## Ir on Pt's site beside a vacancy of S in free-standing monolayer 1T-PtS2
HSE06 results
remark: not checked against measurements
Eb (neutral pair from neutral constituents, positive if bound): 0.43 eV

## CH₂CHI on Ir(111)
detailed balance with unit sticking on RPBE//rev-vdW-DF2 results
remark: the same calculation in rev-vdW-DF2 missed its lab check on binding energies; some starts fell apart, so it may be short-lived
log10 k_des(200 °C) in s⁻¹: 11.3
log10 k_des(300 °C) in s⁻¹: 12.4
log10 k_des(400 °C) in s⁻¹: 13.1

## the gas-phase reaction GaF3(NCMe) → GaF3 + MeCN, NCMe: acetonitrile
ωB97M(2)//PBE0-D3(BJ) results
remark: this method missed its lab check
bond dissociation enthalpy, ΔH_298: 110.5 kJ/mol

## CHNCH* on Si-terminated t-MoSi₂(112)
r²SCAN+rVV10//rev-vdW-DF2 results
remark: the same calculation in rev-vdW-DF2 missed its lab check; the surface itself rearranges
ΔEf (vs. CH₄(g), NH₃(g), H₂(g)): 3.62 eV

## nitrogen incorporated in place of oxygen in an amorphous In-Zn-O network (In-to-Zn ratio of 5 to 1), on a threefold-coordinated O site with In neighbors at 2.06, 2.13 and 2.24 Å in the pristine host
DD-PBE0 results
remark: a learned potential made the glass; not checked against measurements, and a related check on crystals missed; a single hole may be bound too weakly; one site in one model
(0/-) level's depth below the conduction band minimum: 0.13 eV
(0/-) level relative to the valence band maximum: 2.39 eV

## the gas-phase dissociative electron attachment e⁻ + AlHMeCl → AlHCl⁻ + CH3
CCSD(T)//ωB97X-D3(BJ) results
remark: not checked against measurements
thermodynamic threshold energy at 0 K: 1.91 eV

## hafnon (HfSiO₄), Si antisite on the Hf site, charge +2, spin 1, about C1 symmetry, nucleus: O with 1 Si at 1.67 Å and 1 Hf at 2.15 Å, 2.85 Å from the atom with the most spin
DD-PBE0 on HSE06 geometries results
remark: a lower, rearranged state exists
isotropic ¹⁷O HFCC: -25.1 MHz
oxygen-17 anisotropic hyperfine constant b, defined by A∥ = a + 2b: -59.0 MHz
¹⁷O quadrupole coupling constant: -12.9 MHz
spin density integrated over the atom's Voronoi cell: 0.764 electrons

## monolayer H-MoSTe (S-Mo-Te from bottom to top) on monolayer WSe₂ with AbA CaC stacking, bottom-up stacking notation, uppercase anions, strained into a commensurate 1×1 cell
rev-vdW-DF2 results
remark: not checked against measurements; sensitive to the choice of valence shells
total energy minus that of the AbA BcB stacking sequence: 10.42 meV per unit cell
perpendicular distance between facing atomic planes of neighbouring layers: 3.066 Å

## Al2Ti (Cmmm), 0.2 at.% excess Al, with the a axis shorter than b
PBEsol + transition-state theory with r²SCAN vibrations results
remark: the same calculation in r2SCAN missed its lab check on diffusion in compounds; a lower path may exist
activation energy for net-transport (non-tracer) diffusion of Al along the c axis at 300 °C: 3.17 eV
log₁₀ of the c-axis Al diffusivity for net mass transport (not the tracer diffusivity) in cm²/s at 100 °C: -43.3
log₁₀ of the c-axis Al diffusivity for net mass transport (not the tracer diffusivity) in cm²/s at 300 °C: -28.4
log₁₀ of the c-axis Al diffusivity for net mass transport (not the tracer diffusivity) in cm²/s at 400 °C: -24.2

## baddeleyite-type HfO₂, Si incorporated on the Hf sublattice, spin state with total moment 1 μB for defect charge -1 and 0 μB for defect charge -2
HISS + one-dimensional multiphonon theory with HSE06 coupling results
remark: such values missed their lab check badly, and real capture can be far faster
direct non-radiative multiphonon capture cross-section for electrons at 300 K, defect initially in charge state -1: 8.8e-17 cm²

## cubic RuAl (Pm3̄m), [11̄0] step on the (110) surface, one-layer step without reconstruction, taken from a (3 3 1̄) vicinal with 8.9 Å terraces, most stable PBEsol edge at the centre of the chemical potential window, lowest coordination at Al (CN 7), 0.5 more Al per period along the step than bulk and terraces account for
RPBE on rescaled PBEsol geometries results
remark: the same calculation in r2SCAN+rVV10 missed its lab check; not converged with the slab's thickness or the k-mesh
step energy per repeat unit at the midpoint of the pure-element chemical potential limits: 172 meV
step energy per unit length at chemical potentials midway between the pure-element limits: 40.3 meV/Å
step energy per repeat unit under Ru-rich conditions (Δμ_Ru = 0 relative to elemental Ru): 487 meV
step energy per repeat unit under Al-rich conditions (Δμ_Al = 0 relative to elemental Al): -143 meV

## He + Mo system (two neutral atoms in free space), μ < 0 if Mo is δ−, lowest-energy electronic solution found
scalar-relativistic r²SCAN results
dipole moment at R = 2.2 Å: -1.49 D
dipole moment at R = 2.4 Å: -1.12 D
dipole moment at R = 2.6 Å: -0.82 D
dipole moment at R = 2.8 Å: -0.59 D
dipole moment at R = 3 Å: -0.42 D